DFT results

clean TiC(100) with adsorbed MoO<sub>2</sub>Cl<sub>2</sub>, coverage 0.82 per nm², intact
functional: rev-vdW-DF2
shortest adsorbate–surface Mo–C distance: 1.91 Å